Within DFT-HSE06, interstitial oxygen near the interface between amorphous HfO2 and the underlying amorphous In2O3 (in amorphous In2O3, 1.0 Å from interface 1, coordinated by 1 Hf and 2 In in charge state +2 and by 2 Hf and 2 In in charge state -2) (remark: one site in one model; a metastable level; the glass itself may hold the carrier; the defect moves or rebonds away from this site; not converged with the cell's size; its depth differs with its charge; this method missed its lab check) is found to have a thermodynamic charge-state transition energy (-1/-2) measured from the valence band top of amorphous In2O3 of 1.26 eV, a trap level (-1/-2) below E_C of a-In2O3 of 0.78 eV, a thermodynamic charge-state transition energy (-1/-2) measured from the valence band top of amorphous HfO2 of 1.54 eV and a trap level (-1/-2) below E_C of a-HfO2 of 4.01 eV.